DFT results

Q: What does HSE06 give for NiCoGe (space group I4mm) (remark: doubtful: it relaxed to a cell whose proportions differ from the given one's by over 8%)?
A: The density of states N(E) averaged over approximately E_F ± 0.2 eV is 0.332 states/eV per atom, the spin polarisation of the electronic states near the Fermi level is -25.88 % and the largest local magnetic moment (spin contribution) is 1.926 μ_B.

Q: What does LDA give for CaMgOS (space group P6₃mc) (remark: doubtful: it includes the strain energy of another functional's geometry)?
A: The enthalpy of formation is -2.47 eV atom⁻¹.

Task: estimate the PBEsol result for Fe7Ge (space group I4/mmm).
Answer: enthalpy of formation 0.01 eV atom⁻¹

Q: What does r2SCAN give for ordered Cd₀.₂₅Hg₀.₇₅S (space group R3m)?
A: The a-axis length is 4.192 Å, the lattice constant c is 40.99 Å, the mass density is 6.729 g/cm^3, the average distance from each atom to its closest neighbor is 2.563 Å, the distance from mercury to the closest atom in its first coordination shell is 2.568 Å and the longest center-to-vertex distance in the Hg coordination polyhedron is 2.574 Å.

Q: What does PET-MAD-S 1.6 (machine-learned potential) give for Sn₅Zn₂Se₃Te₄ (space group Imm2)?
A: The average volume per atom is 28.7 Å³/atom.

Q: What does r2SCAN give for CSi₇ (space group P-4m2)?
A: The average volume per atom is 17.4 Å³/atom.

Task: estimate the HSEsol result for Sc2SbSe (space group Pmmn).
Answer: calculated E_g 0.00 eV

Task: estimate the DD-r2SCANH result for chalcopyrite copper aluminium diselenide (space group I-42d) ((100) biaxial strain, ε_∥ = +3%, ε_⊥ = 0).
Answer: calculated E_g 2.04 eV
Measurements on unstrained CuAlSe2 (I-42d) find a band gap of 2.72 eV (298 K, direct).